BaPt2Ga (space group P63/mmc, #194) by DFT (r2SCAN) => states at Fermi level with spin-orbit coupling 0.42 per eV per atom
UPu6O12 (space group R-3, #148) by DFT (r2SCAN) => states at Fermi level with spin-orbit coupling 0.73 per eV per atom